Simulation summary

1. UCu4Al8 (I4/mmm): r2SCAN meta-GGA largest sphere-integrated spin magnetic moment 2.47 Bohr magnetons
2. Hf₂Rh₆B (Fm-3m): r2SCAN meta-GGA single-crystal elastic constant C11 379 GPa, single-crystal elastic constant C12 179 GPa, single-crystal elastic constant C44 130 GPa
3. ernstburkeite (C₂H₃₀MgO₁₈S₂): r²SCAN+rVV10 closest H–O contact distance 0.97 angstrom, closest H–C contact distance 1.09 angstrom, closest O–S contact distance 1.47 angstrom, closest Mg–O contact distance 2.05 angstrom
4. V2IrN (R-3m): r2SCAN meta-GGA reflectivity for light of wavelength 450 nm 64 %, reflectivity for light of wavelength 550 nm 60 %, reflectivity for light of wavelength 633 nm 66 %, reflectivity for light of wavelength 650 nm 67 %
5. BaLaPd2Zn2 (P-3m1): r2SCAN meta-GGA La quadrupolar coupling constant C_Q (absolute value) 15.5 MHz, highest-frequency La NQR line 3.32 MHz, EFG tensor eigenvalue V_zz for Pd 5.98 ×10²¹ V/m², η of the EFG at Pd 0.00, Pd quadrupolar coupling constant C_Q (absolute value) 95.4 MHz, highest-frequency Pd NQR line 28.6 MHz
6. Sc₂Mg₂CuAu₂Zn (P-4m2): r2SCAN meta-GGA CIELAB lightness L* 75, CIELAB a* (+ red, − green) 6, CIE 1976 b* coordinate 14, chroma C* 15
7. K₂NaCaBr₅ (Cmc2₁): r²SCAN+rVV10 mean Bader atomic volume of potassium 22.1 Å³, mean Bader atomic volume of sodium 9.9 Å³, mean Bader atomic volume of calcium 13.9 Å³, mean Bader atomic volume of bromine 43.4 Å³
8. La₂NiRhZn₄ (Amm2): r2SCAN meta-GGA enthalpy of formation -0.50 eV atom⁻¹
9. TaP₃ (Imm2): r2SCAN meta-GGA ε_2 at 0.5 eV excluding the intraband (Drude) term 24, ε_2 at 0.75 eV excluding the intraband (Drude) term 14, ε_2 at 1 eV excluding the intraband (Drude) term 14, ε_2 at 1.25 eV excluding the intraband (Drude) term 13, ε_2 at 1.5 eV excluding the intraband (Drude) term 14, ε_2 at 2 eV excluding the intraband (Drude) term 11
10. MgSn (C2/m): r2SCAN meta-GGA spectral width of the indefinite-permittivity range 0.00 eV, mean imaginary dielectric constant ε₂ due to interband transitions at wavelengths of 800 to 2500 nm 29
11. ScCoZn (Pnma): r2SCAN meta-GGA magnetic moment per atom 0.00 μB/atom
12. Rb₂Pt(CN)₄ (Imma): r2SCAN meta-GGA calculated E_g (direct) 2.63 eV, calculated fundamental gap including spin–orbit effects 2.44 eV
13. InH₄F (C2/c): r²SCAN+rVV10 first-neighbor distance r(H–H) 0.74 angstrom, closest In–F contact distance 2.16 angstrom
14. HfCu₂Au (Pmmn): r2SCAN meta-GGA ε_2 at 0.5 eV excluding the intraband (Drude) term 26, ε_2 at 0.75 eV excluding the intraband (Drude) term 30, ε_2 at 1 eV excluding the intraband (Drude) term 27, ε_2 at 1.25 eV excluding the intraband (Drude) term 21, ε_2 at 1.5 eV excluding the intraband (Drude) term 18, ε_2 at 2 eV excluding the intraband (Drude) term 16
15. MgAgAs-type ScAuSn: r2SCAN meta-GGA modulus of rigidity 51.1 GPa, elastic modulus 131 GPa, Poisson's ratio σ 0.28, volumetric mass density 8.87 g/cm³, K 101 GPa, universal elastic anisotropy (A_U) 0.31
16. BaSnP₂ (C2/c): r²SCAN+rVV10 volume 28.9 Å3/atom
17. Ca3(BO3)2 (Pnnm): r2SCAN meta-GGA enthalpy of formation -3.12 eV atom⁻¹; vs measured: Ca3(BO3)2 (R-3c): formation enthalpy -3429.1 kJ/mol (298 K)
18. Hf₄InSnC₂ (P-6m2): r2SCAN meta-GGA bare conduction-electron plasma energy E_p 4.21 eV, unscreened plasma energy (minimum over polarisation directions) 2.82 eV, first (lowest) plasmon energy 15.65 eV, opaque-surface solar absorptance α_sol 46 %, visible transmittance T_vis at a film thickness of 10 nm 29 %, spectral width of the indefinite-permittivity range 0.00 eV
19. BaNiSn (Pnma): r2SCAN meta-GGA unscreened plasma frequency 2.25 eV, root mean square (RMS) electron velocity on the Fermi surface 2.80 ×10⁵ m/s, ρλ 29.1 ×10⁻¹⁶ Ω m², ħω_p,min 1.40 eV, plasma frequency along the direction where it is highest 2.72 eV, ρλ product along the best axis 21.0 ×10⁻¹⁶ Ω m²
20. MnGaIO6 (P-31c): r2SCAN meta-GGA energy offset ΔE to the next same-spin valence band 0.00 eV
21. YAcO₂Se (P4mm): r²SCAN + spin-orbit coupling spin splitting of the valence band 0.00 meV, spin-splitting energy ΔE (CB) 1 meV, SOC-induced spin-splitting parameter α (conduction band) 0.09 eV Å
22. Cs₃Sc(AsO₄)₂ (P-3m1): HSE06 hybrid DFT calculated bandgap 5.85 eV
23. Pd₅AlP (P4/mmm): HSE06 hybrid DFT calculated bandgap 0.00 eV
24. Sr2GaGeP (P21/m): r²SCAN+rVV10 Ge quadrupolar coupling constant C_Q (absolute value) 14.7 MHz, highest-frequency Ge NQR line 2.25 MHz, EFG tensor eigenvalue V_zz for P -5.09 ×10²¹ V/m², η of the EFG at P 0.88